PBEsol+DMFT predicts that a neutral Zr vacancy (Vac_Zr) (site 2 of 2) in V2Zr3HfN6 (P-1) (cell size N_atoms = 24) has a maximum long-time d-shell magnetic moment in the paramagnetic phase of 2.168 μB and a largest instantaneous d-electron local moment of 2.536 μB.